Computed values

Q: What does PBEsol give for Hf2Si (I4/mcm) (-3% uniaxial strain along [100])?
A: The volume is 17.9 Å³ per atom.

Task: estimate the WC result for Ag2CuSn9 (C2/m).
Answer: density of states within about 0.4 eV of the Fermi level 0.449 states/eV per atom

Q: What does PBEsol give for Ni2Ti3Cu3Al2 (Pm) (remark: doubtful: it relaxed to a cell whose proportions differ from the given one's by over 8%)?
A: The formation energy is -0.22 eV per atom.

Q: What does PET-OMat-S (machine-learned potential) give for Y2Fe2O5 (P4_2/m)?
A: The volume is 12.8 Å³ per atom.